DFT results

Task: estimate the PBEsol result for YAu2InAl (P4/nmm).
Answer: reflectivity at 589 nm 52.52 %, n at 589 nm 2.571, 589 nm extinction coefficient 2.985, n at 193 nm 1.003 and 193 nm extinction coefficient 1.834

Q: What does r²SCAN+D3(BJ) give for ordered GaSe₀.₆₂₅S₀.₃₇₅ (P3m1, trigonal) (under biaxial strain of +1% in the (0001) plane)?
A: The lattice parameter a is 3.726 Å, the unit-cell parameter c is 31.52 Å, the ρ_calc is 4.595 g/cm^3, the mean nearest-neighbour (NN) spacing is 2.414 Å, the min. S–1NN distance is 2.371 Å and the longest center-to-vertex distance in the S coordination polyhedron is 2.372 Å.

Task: estimate the r2SCAN result for TiLiSe₂ (R3̄m, rhombohedral).
Answer: density of states within about 0.2 eV of the Fermi energy 0.344 states/eV per atom, mean carrier speed at the Fermi energy 2.208 10⁵ m/s, electron spin polarization in an energy window around E_F 93.74 % and maximum site-projected spin moment 0.877 μB

Task: estimate the PBEsol result for Ca2RhZnO6 (C2/m) (at 2.5 GPa).
Answer: density of states within about 0.2 eV of the Fermi energy 0.431 states/eV per atom, electron spin polarization in an energy window around E_F -11.03 % and maximum site-projected spin moment 1.187 μB

Q: What does PBEsol give for Sn₃GaIn₂Ag₂ (C222, orthorhombic) (remark: doubtful)?
A: The density of states within about 0.2 eV of the Fermi energy is 0.365 states/eV per atom.

Task: estimate the rVV10 result for C₅H₅BrClN (Pca2₁, orthorhombic) (pressurized to 0.5 GPa) (remark: doubtful).
Answer: orientationally averaged effective hole mass (harmonic average) 3.857 m0

Q: What does HLE16 give for ZrPbSi₂O₇ (C2, monoclinic) (remark: doubtful)?
A: The orientationally averaged effective hole mass (harmonic average) is 1.817 m0.

Q: What does rev-vdW-DF2 give for Ca2CdPt4Ge3 (P-4m2)?
A: The cell volume per atom is 19.8 Å³ per atom.